Compound & Space group & Functional & ρ [g/cm3] & ΔE vs. competing phases [meV per atom] & Cohesion energy [eV per atom] & Total DOS at the Fermi energy [per eV per atom] \\
\hline
NiPd$_{2}$Ag$_{2}$Al$_{2}$ & I4/mmm, No. 139 & r2SCAN meta-GGA & 8.89 & 9 & 4.22 & 0.29 \\